At the r²SCAN+rVV10 level, a parallel bilayer of WS2 with its upper layer shifted 5/12 of the cell's long diagonal from AbA AbA stacking (under a vertical pressure of 2 GPa, sites lettered from the bottom, anions in capitals, AbA BcB is at 1/3) (remark: not checked against measurements) shows a generalized stacking fault energy (enthalpy) relative to AbA BcB of 13.85 meV per unit cell, a vertical separation between the closest atomic planes of neighboring layers of 2.983 Å and a dipole potential step (upper vacuum relative to lower vacuum) of -53.4 mV.
At the r²SCAN+rVV10 level, R_h^h-stacked bilayer MoS2 (AbA AbA) (under 4 GPa of vertical compressive stress, atomic planes lettered upward, capitals mark anions) (remark: not checked against measurements) shows a generalized stacking fault energy (enthalpy) relative to AbA BcB of 191.61 meV per unit cell and a vertical separation between the closest atomic planes of neighboring layers of 3.328 Å.